Simulation summary

compound	symmetry	functional	result
Ca3GaAlSi2 (calcium gallium aluminum silicide)	Imm2, #44	r²SCAN	interband ε2 (3 eV) 13; interband ε2 (5 eV) 6.7
La2IrZn7	P-4m2	r²SCAN	interband ε2 (3 eV) 8.8; interband ε2 (5 eV) 7.1
Sr2Pd4GeBi3	P-4m2	r²SCAN	interband ε2 (3 eV) 7.3; interband ε2 (5 eV) 6.8
LaNi6As4 (lanthanum nickel arsenide)	P-6m2, #187	r²SCAN	interband ε2 (0.5 eV) 99; interband ε2 (0.75 eV) 46; interband ε2 (1 eV) 28; interband ε2 (1.25 eV) 18; interband ε2 (1.5 eV) 17; interband ε2 (2 eV) 16
Hf2Ni2Rh4C	I4/mmm	r²SCAN	interband ε2 (3 eV) 20; interband ε2 (5 eV) 13
La3PdIn12	P4/mmm	r²SCAN	interband ε2 (0.5 eV) 126; interband ε2 (0.75 eV) 66; interband ε2 (1 eV) 47; interband ε2 (1.25 eV) 47; interband ε2 (1.5 eV) 39; interband ε2 (2 eV) 21
ordered Mg0.5Zn1.5Ag	C2/m, #12	r²SCAN	interband ε2 (3 eV) 7.6; interband ε2 (5 eV) 2.4
Ca2Ni2Ge	Fdd2	r²SCAN	interband ε2 (0.5 eV) 67; interband ε2 (0.75 eV) 53; interband ε2 (1 eV) 31; interband ε2 (1.25 eV) 23; interband ε2 (1.5 eV) 18; interband ε2 (2 eV) 13
Mo-Rh-Zn compound MoRh2Zn2	Cmmm, #65	r²SCAN	interband ε2 (0.5 eV) 57; interband ε2 (0.75 eV) 43; interband ε2 (1 eV) 45; interband ε2 (1.25 eV) 41; interband ε2 (1.5 eV) 45; interband ε2 (2 eV) 39
Au4SiBi	Cmcm, #63	r²SCAN	interband ε2 (0.5 eV) 51; interband ε2 (0.75 eV) 58; interband ε2 (1 eV) 45; interband ε2 (1.25 eV) 41; interband ε2 (1.5 eV) 34; interband ε2 (2 eV) 25
YIr2Si	I41/amd	r²SCAN	interband ε2 (0.5 eV) 22; interband ε2 (0.75 eV) 25; interband ε2 (1 eV) 31; interband ε2 (1.25 eV) 33; interband ε2 (1.5 eV) 34; interband ε2 (2 eV) 22
Rh-Al compound Rh5Al6	Immm, #71	r²SCAN	interband ε2 (3 eV) 9.3; interband ε2 (5 eV) 6.3
ZrRuB4	Cmmm	r²SCAN	interband ε2 (0.5 eV) 40; interband ε2 (0.75 eV) 31; interband ε2 (1 eV) 30; interband ε2 (1.25 eV) 28; interband ε2 (1.5 eV) 22; interband ε2 (2 eV) 20
Y2Co2Te	P63/mmc	r²SCAN	interband ε2 (0.5 eV) 28; interband ε2 (0.75 eV) 6.6; interband ε2 (1 eV) 9.6; interband ε2 (1.25 eV) 11; interband ε2 (1.5 eV) 16; interband ε2 (2 eV) 15
Pt5GaP (platinum gallium phosphide)	P4/mmm, #123	r²SCAN	interband ε2 (0.5 eV) 11; interband ε2 (0.75 eV) 17; interband ε2 (1 eV) 20; interband ε2 (1.25 eV) 36; interband ε2 (1.5 eV) 48; interband ε2 (2 eV) 34
Ag3ZrTe4 (silver zirconium telluride)	P-43m, #215	r²SCAN+rVV10	interband ε2 (3 eV) 9.0; interband ε2 (5 eV) 3.5